First-principles data

formula & space group & case & theory & mean outward shift of the defect site's first shell of neighbours [Å] & largest shift of a host atom [Å] \\
\hline
sodium plutonium oxide Na$_3$PuO$_4$ & Fmmm, no. 69 & neutral vacant Na site (Vac$_\text{Na}$) (site 3 of 3), 32 atoms per supercell & GGA-PBEsol & 0.059 & 0.356 \\
Rh$_2$NiGa$_3$ intermetallic & P4/mmm, no. 123 & neutral vacant Rh site (Vac$_\text{Rh}$), 24 atoms per supercell & r²SCAN & -0.042 & 0.099 \\